Simulation summary

## Ba6Gd2W3O18 [R-3]
HSE06 hybrid DFT results
calculated energy band gap: 4.13 eV

## SmLu3O6 [Ia-3]
r2SCAN meta-GGA results
remark: 4f moments left out
net magnetization: 0.00 μB/atom